We ran DFT (r2SCAN) on AuGaAl [F-43m] and found that its elastic tensor component C11 is 136 GPa, its elastic tensor component C12 is 97.7 GPa and its elastic tensor component C44 is 42.8 GPa. When Cs3GaSe3 [#12] is calculated with r2SCAN+rVV10, the nearest-neighbour bond length d(Ga–Se) is 2.38 Å and the nearest-neighbour bond length d(Cs–Se) is 3.49 Å. We ran DFT (r2SCAN) on AuLa2Pd3Si4 [#115] and found that its bandwidth of hyperbolic dispersion is 0.00 eV and its avg. Im ε_inter for λ from 800 to 2500 nm is 27. When C24H24N2O2 [#2] is calculated with r2SCAN+rVV10, the nearest-neighbour bond length d(C–H) is 1.09 Å, the nearest-neighbour bond length d(C–N) is 1.16 Å, the nearest-neighbour bond length d(C–O) is 1.21 Å and the shortest C–C distance is 1.36 Å. When I7Nb3Te [#186] is calculated with r2SCAN+rVV10 shifted to the HSE06 gap, the computed absorption onset relative to the band gap is 0.08 eV, the optical absorption edge at 10 μm⁻¹ (direct transitions only) is 1.90 eV, the direct absorption coefficient at 589 nm is 13 per μm and the limiting efficiency of a 0.5-micrometre-thick solar cell based on the direct absorption spectrum is 31.1 %. We ran DFT (r2SCAN) on IrLaP2Ru [#129] and found that its average Bader charge of La is 1.59 e, its average Bader charge of Ru is -0.20 e, its average Bader charge of Ir is -0.70 e and its average Bader charge of P is -0.35 e. When Ag6InSr12 [#204] is calculated with DFT (r2SCAN), the mean atoms-in-molecules (AIM) basin volume for Sr is 28.0 Å³, the mean atoms-in-molecules (AIM) basin volume for Ag is 45.4 Å³ and the mean atoms-in-molecules (AIM) basin volume for In is 79.4 Å³. We ran DFT (r2SCAN) on B3MoY [#11] and found that its modulus of rigidity is 162 GPa, its E is 385 GPa, its ν is 0.19, its theoretical density is 6.27 g/cm^3, its modulus of hydrostatic compression is 203 GPa and its Ranganathan–Ostoja-Starzewski anisotropy index is 0.17. We ran DFT (r2SCAN) on Hf2TiCu [P4/mmm] and found that its imaginary part of the interband dielectric function at 0.5 eV is 68, its imaginary part of the interband dielectric function at 0.75 eV is 46, its imaginary part of the interband dielectric function at 1 eV is 44, its imaginary part of the interband dielectric function at 1.25 eV is 39, its imaginary part of the interband dielectric function at 1.5 eV is 39 and its imaginary part of the interband dielectric function at 2 eV is 23. We ran DFT (r2SCAN) on CaHfO6Y2 [#146] and found that its electron effective mass in the ab plane is 0.68 m₀ and its me*[001] is 0.51 m₀. When C17H17NO2S [#2] is calculated with r2SCAN+rVV10, the C 2p PDOS per atom integrated over occupied states is 2.9, the occupied C 2p band centre relative to the VBM is -4.83 eV, the H 1s PDOS per atom integrated over occupied states is 0.7, the occupied H 1s band centre relative to the VBM is -5.62 eV, the O 2p PDOS per atom integrated over occupied states is 4.8 and the occupied O 2p band centre relative to the VBM is -4.08 eV. When MnO5Ti2 [#15] is calculated with hybrid DFT (HSE06), the computed minimum direct band gap is 2.66 eV.